DFT results

At the HSE06 on r2SCAN geometries level, an O atom (bonded to 2 In and 1 Ga; 2.42 Å from the defect) at interstitial H (charge -1; as a hydroxyl; nearest metals Ga at 2.3 Å, Ga at 2.6 Å, In at 2.6 Å, In at 2.9 Å and Ga at 3.1 Å) in amorphous In-Ga oxide (In:Ga = 1:1) (remark: such values missed their lab check; a learned potential made the glass; metals trap two of the electrons, and in HSE06 such forms are almost never as stable as charge +1; includes a lasting rearrangement of the glass) shows a NQCC C_Q for ¹⁷O of 5.34 MHz.